Calculated properties

[rSCAN] Ag2HgGeTe2S2 [C2] (remark: doubtful: it includes the strain energy of another functional's geometry): Ag₂HgGeTe₄–Ag₂HgGeS₄ mixing energy (I4̄ endmembers as reference) = 27.50 meV per atom